a learned potential, on a structure that the potential relaxed and DFT didn't predicts that Ni1 Pd6 Se4 (P2₁2₁2) has a volume by a learned potential, on a structure that it relaxed and DFT didn't of 16.54 Å³ per atom, a formation energy by a learned potential, on a structure that it relaxed and DFT didn't of -0.282 eV per atom and an energy above rivals by a learned potential, on a structure that it relaxed and DFT didn't of 35 meV per atom.

HSE06 predicts that Ba2 O8 Tc3 (Cmmm) has a magnetic moment of 0.0 μB/atom.

r²SCAN predicts that B4 Cd1 Hf3 (R3̄m) has a formation energy of -0.8 eV/atom.

r2SCAN+rVV10 gives a (0001)-oriented surface of Sb2 Se2 Te1 (R3m) a surface energy of 0.2 J/m2.

r²SCAN predicts that Ba3Sc2V2As2O5 (I4/mmm) has a shear modulus of 51 GPa and a Young's modulus of 129 GPa.

r²SCAN gives Cu1 Ni1 Sc2 (Pm3̄m) a bulk modulus of 106 GPa.

r²SCAN gives Nb3 Ni1 Si2 (Pmc2₁) a calculated band gap of 0.0 eV.

r²SCAN predicts that NbWCo2 (P4/nmm) has a formation energy of 0.0 eV/atom.

r²SCAN gives Al4 N5 Y1 (R3m) a formation energy of -1.5 eV/atom.

r2SCAN+U gives O24 Ti15 V1 (P1) a shear modulus of 74 GPa and a Young's modulus of 198 GPa.

PBEsol+DMFT at 600 K predicts that CuFe3O6 (Ia-3) (double counting: following, kelvin: 600) has a magnetic ions' share of the states at the poorer edge of the gap by DMFT, taken as 0 if there is no gap or a wide band sets it of 0.00 %.

r²SCAN predicts that Ca5 Si2 (Pbam) has a volume of 30 Å³/atom.

r²SCAN gives Cd1 Fe3 Ir1 (P1̄) (remark: the magnetic order is undecided) a largest atomic moment of 3.09 μB and a size of the spin polarisation at Fermi level of 31 %.

r²SCAN predicts that GaAlO3 (R-3) has a volume of 9 Å³/atom.

r²SCAN gives Ba4Mn3O10 (Cmce) a largest altermagnetic splitting of 0.07 eV, a mean altermagnetic splitting of 0.008 eV and a lead of the best altermagnetic order over the best other of -0.3 meV per magnetic atom.

r²SCAN gives Sc2CrMoN5 (P-1) a calculated least direct gap of 1.03 eV.

r²SCAN gives La2 Ni1 O6 Tc1 (P2₁/c) a formation energy of -2.7 eV/atom.

r2SCAN+U gives O7 Si2 V2 (P1̄) a volume of 11 Å³/atom.

r2SCAN+DMFT at 600 K with a fixed double counting, paramagnetic gives Co4 In3 Pd2 Sc3 (P3̄m1) (double counting: fixed, bands: r2scan, kelvin: 600) a paramagnet's gap by DMFT of 0.0 eV, a paramagnet's largest lasting local moment along one axis by DMFT of 0.60 μB and a largest instantaneous local moment along one axis by DMFT of 1.49 μB.

r²SCAN predicts that O2 Sc2 Sr1 (I4/mmm) has a volume of 20 Å³/atom.

r²SCAN gives U3N5 (P21/c) a largest atomic moment of 0.94 μB and a lead of parallel spins over the best other order of 5 meV per magnetic atom.

r²SCAN predicts that Al8 Cu23 Hf1 (Fm3̄m) has a density of 7.70 g/cm³, an energy above competing phases of 73 meV/atom, a cohesive energy of 4.05 eV/atom and a states at Fermi level of 0.39 per eV per atom.

HSE06 predicts that Ca2 Fe1 La1 Nb2 Ni1 O12 Sr1 (Cc) has a calculated least direct gap of 2.82 eV.

r²SCAN gives a (110)-oriented surface of Cu1 Ga1 Ni1 Sc1 (F4̄3m) (without spin polarization) a surface energy of 1.4 J/m2.

PBEsol gives the (111) surface of Ti3BO (Pnma) a surface energy of 2.7 J/m2.

r2SCAN+rVV10 gives CuMoS2 (P-1) a formation energy of -0.6 eV/atom.

r2SCAN+rVV10 gives In2 Mg5 S8 (P3̄m1) a volume of 20 Å³/atom.

r²SCAN predicts that Al2 N4 Si1 Zn1 (Cmc2₁) has a formation energy of -1.3 eV/atom.

r2SCAN+rVV10 predicts that Be1 Cd2 Te3 (Cc) has a volume of 30 Å³/atom.

r²SCAN gives SrPrMn2O5F (P21) (remark: not an altermagnet) a spin polarisation of a current along its best direction of 0.00 %, a largest altermagnetic splitting of 0.00 eV and a mean altermagnetic splitting of 0.000 eV.

r²SCAN predicts that Ir3 O8 Sb1 (Immm) has a volume of 11 Å³/atom.

r2SCAN+U predicts that As1 O6 V2 (P2₁2₁2₁) has a calculated band gap of 0.9 eV.